At the DFT-PBEsol level, Pd on the Mo site in beta-molybdenum diboride in R-3m, #166 (25% Pd) shows a density of states within about 0.4 eV of the Fermi energy of 0.201 states/eV per atom. According to r2SCAN+D3(BJ), a neutral S-site vacancy (next to 1 Nb and 2 Sn) in tin hafnium niobium sulfide (SnHfNb2S8) in P2/m, #10 (24-atom cell) has a density of states within about 0.4 eV of the Fermi energy of 0.371 states/eV per atom. According to DFT (LDA), platinum zinc germanide (Pt2ZnGe) in P2_1/m, #11 has a density of states within about 0.4 eV of the Fermi energy of 0.285 states/eV per atom. According to DFT-r2SCAN, the Cr1 La1 O1 Se2 (010) surface in C2/m, #12 (5.8 Å film) has a maximum atom-resolved spin moment of 3.599 μ_B, a density of states within about 0.2 eV of the Fermi energy of 0.127 states/eV per atom and a spin polarization near the Fermi level of 100 %. At the r2SCAN+rVV10 level, the (010) facet of barium magnesium aluminum arsenide (Ba2MgAl2As4) in C2/m, #12 (4.0 Å film) shows a computed energy band gap of 1.58 eV. According to DFT-PBEsol, the (110) surface of Ir4Rh5Ni in P4/mmm (5.7 Å film) has a density of states within about 0.2 eV of the Fermi energy of 1.515 states/eV per atom and a maximum atom-resolved spin moment of 0.000 μ_B. At the HSE12s level, the (10-11) facet of scandium sulfide (Sc4S) in R-3m, #166 (8.8 Å film) (remark: doubtful: the cells may differ in a second way, such as a distortion that only some of them made, so their differences needn't come from the stated change) shows a density of states within about 0.2 eV of the Fermi energy of 0.957 states/eV per atom. At the DFT-PBEsol level, the (110) facet of palladium tin phosphide (Pd7SnP2) in Fmmm, #69 (4.0 Å film) shows a surface energy γ of 1.35 J/m^2.